Within DFT (PBE), boron at the carbon position in Si3C (space group P-4m2) (1 out of 8) (remark: doubtful) is found to have a density of states within about 0.4 eV of the Fermi level of 0.171 states/eV per atom.